Simulation summary

Cs2BaCl4 [Pbam] | r²SCAN+rVV10 | heat of formation -2.6 eV per atom
lead diselenide [C2/m] | r²SCAN+rVV10 | mean atomic volume 30 Å^3/atom